At the GW (G0W0 from PBEsol) level, trigonal InAlSb2 (space group #156) ((0001) biaxial strain, ε = -2.25%) shows a calculated lowest direct bandgap of 0.943 eV.
According to N12, rock-salt TaC (space group Fm-3m) (+1.5% uniaxial strain along [111]) has a D(E) averaged from about 0.2 eV below to about 0.2 eV above EF of 0.305 states/eV per atom, an average Fermi velocity of 9.618 10⁵ m/s, a strain energy per atom of 3.196 meV per atom and a σ (uniaxial, tension positive) of 6.830 GPa.